Calculated properties

* near-interfacial V_O (F added) in HfO2/Si(001), depth 6.5 Å into a-HfO2 above interface 1, the upper Si(001) face: HSE (remark: one site in one model; not checked against measurements) binding energy (positive if bound) relative to interstitial F 6.0 Å into the amorphous HfO2 (Fermi level at the CBM of Si) 1.99 eV